1. Pb2SiGeO8 (Pm): r2SCAN (remark: doubtful: the gap is so narrow that the bands may be inverted) hole mass (harmonic mean over directions) 2.462 m_e
2. Mg4CdS5 (R3m): PBE+D3(BJ) mean electron effective mass 0.24 m_e